Simulation summary

Li2TaNbO6 (R-3) was studied in SevenNet-l3i5 (machine-learned potential), where its second-order elastic constant C44 equals 95.83 GPa, its ν_VRH equals 0.244, its vL (polycrystal) equals 6.594 km/s, its speed of sound (shear waves, polycrystal) equals 3.838 km/s and its θD from elastic constants equals 569.4 K. In the lab, unstrained W0.50Ta0.50Se2 (alloy, CdCl2 type, R-3m) shows a density of 8.999 g/cm³ (powder, X-ray density). TaWSe4 (Pmmn) (+1% uniaxial strain along [001]) was studied in PBE+D3(BJ), where its length of lattice vector a equals 3.346 Å, its b-axis length equals 12.65 Å, its unit cell dimension c equals 5.868 Å, its density equals 9.102 g/cc, its average nearest-neighbor distance ⟨dNN⟩ equals 2.556 Å and its shortest bond length from Se to its first coordination sphere equals 2.551 Å.